Calculated properties

Within MACE-MPA-0 (machine-learned potential), ThCuSbO in P4/nmm (remark: without LO-TO splitting) is found to have a highest optical phonon frequency at Γ of 340 1/cm.
cubic Laves phase uranium dialuminide was studied in LDA (remark: doubtful; without LO-TO splitting), where its highest optical phonon frequency at Γ equals 466 1/cm.
A sheet of Bi2O2ClBr (-2% biaxial strain in its plane) was studied in PBEsol (remark: without LO-TO splitting), where its highest optical phonon frequency at Γ equals 542 1/cm.
GeC in P3m1 (at 20 GPa) was studied in r²SCAN (remark: without LO-TO splitting), where its highest optical phonon frequency at Γ equals 867 1/cm.